According to transition-state theory on optB88-vdW//r²SCAN+rVV10, the reaction O-H* + HfCp(NMe2)3 → O-Hf(C5H5)(NMe2)2* + HNMe2 (HfCp(NMe2)3 = (cyclopentadienyl)tris(dimethylamido)hafnium) at a full inhibitor layer of pivalic acid (bound by tBuCOOH + OH* → C5H9O2* + H2O; 2.8 per nm²), less one molecule per cell, on a-SiO₂ slab with 4.1 surface OH per nm² (1.45 nm² slab cell, gas phase at 10 Pa) (remark: not checked against measurements; an unconfirmed saddle; one patch of a glass that a learned potential made; the separated products may be too high; the slab has a lower form; with estimated vibrations) has a log10 of net reaction events per site per second at 150 °C, disregarding competing reactions of 0.5, a log10 of net reaction events per site per second at 250 °C, disregarding competing reactions of -0.1 and a log10 of net reaction events per site per second at 350 °C, disregarding competing reactions of -0.9. According to transition-state theory on optB88-vdW//r²SCAN+rVV10, the reaction [C5H7O2]* + Mo(NtBu)2(NMe2)2 → NMe2* + [C5H7O2]Mo(NtBu)2(NMe2) (Mo(NtBu)2(NMe2)2 = bis(tert-butylimido)bis(dimethylamido)molybdenum) at a full inhibitor layer of acetylacetone (enol) (bound by Hacac + NH2* → C5H7O2* + NH3; 3.4 per nm²) on a-Si₃N₄ slab terminated by NH₂ (4.3 nm⁻²) and NH (4.3 nm⁻²) (1.16 nm² slab cell, gas phase at 10 Pa) (remark: not checked against measurements; crowded by its periodic images; from a constrained structure, not a true saddle; its edge-sharing tetrahedra may be unusually reactive; one patch of a glass that a learned potential made; the final products' energy is unknown; the slab has a lower form; with estimated vibrations) has a log10 of net reaction events per site per second at 150 °C, disregarding competing reactions of -59.4, a log10 of net reaction events per site per second at 250 °C, disregarding competing reactions of -49.0 and a log10 of net reaction events per site per second at 350 °C, disregarding competing reactions of -42.0. According to transition-state theory on r²SCAN+rVV10, the reaction Zr(NMe2)4 → C8H23N4Zr* + H* (by C-H scission; Zr(NMe2)4 = tetrakis(dimethylamido)zirconium) on pristine Ru(0001) (1.01 nm² slab cell, gas phase at 10 Pa) (remark: this method missed its lab check on sticking probabilities; crowded by its periodic images) has a log10 of net reaction events per site per second at 150 °C, disregarding competing reactions of 4.2, a log10 of net reaction events per site per second at 250 °C, disregarding competing reactions of 4.1, a log10 of net reaction events per site per second at 350 °C, disregarding competing reactions of 4.1 and a log10 of net reaction events per site per second at 450 °C, disregarding competing reactions of 4.1. At the transition-state theory on ωB97M-V//r²SCAN+rVV10 level, the reaction Mo(NtBu)2(NMe2)* + H2 → MoH(NtBu)2* + HNMe2 on O-Mo(NtBu)2(NMe2)* on amorphous Al₂O₃ (7.2 OH nm⁻²) formed from (tBuN)2(NMe2)2Mo and O-H* by HNMe2 elimination (2.22 nm² slab cell, gas phase at 10 Pa) (remark: not checked against measurements; one patch of a glass that a learned potential made; the precursor's own reaction is doubtful; the slab has a lower form) shows a log10 of net reaction events per site per second at 150 °C, disregarding competing reactions of -15.4, a log10 of net reaction events per site per second at 250 °C, disregarding competing reactions of -12.0, a log10 of net reaction events per site per second at 350 °C, disregarding competing reactions of -9.7 and a log10 of net reaction events per site per second at 450 °C, disregarding competing reactions of -8.0. At the transition-state theory on optB88-vdW//r²SCAN+rVV10 level, the reaction MoCl5 → MoCl4* + Cl* at a full inhibitor layer of acetylacetone (enol) (bound by Hacac → C5H7O2* + ½ H2; 2.7 per nm²), less one molecule per cell, on pristine W(110) (1.48 nm² slab cell, gas phase at 10 Pa) (remark: not checked against measurements; from a constrained structure, not a true saddle; its electronic state is in doubt; other bonds change too; the product can fall back, so it assumes a further step that takes 1 s; with estimated vibrations) shows a log10 of net reaction events per site per second at 250 °C, disregarding competing reactions of -0.9, a log10 of net reaction events per site per second at 400 °C, disregarding competing reactions of -0.5 and a log10 of net reaction events per site per second at 550 °C, disregarding competing reactions of -0.2.